Computed values

- rutile TiO2 in P42/mnm, vacancy of Ti, charge 0, spin 1, about C1 symmetry, nucleus: Ti with 6 O at 1.75 to 2.41 Å, 3.12 Å from the atom with the most spin: HSE06 (remark: the state is in doubt) isotropic ⁴⁷Ti hyperfine coupling a -0.37 MHz, axial ⁴⁷Ti hyperfine coupling b (A∥ = a + 2b) -0.65 MHz, quadrupole coupling eQVzz/h of ⁴⁷Ti 46.5 MHz, field-gradient asymmetry η 0.70, net spin on the atom (in its Voronoi cell) 0.007 electrons, net p spin on the atom (in its PAW sphere) 0.003 electrons